Calculated properties

Within hybrid DFT (HSE06), monoclinic Cs2PbCd2Se4 (cesium lead cadmium selenide) (space group C2/m) is found to have a mean Cs–neighbor distance (14 nearest neighbors) of 4.039 Å.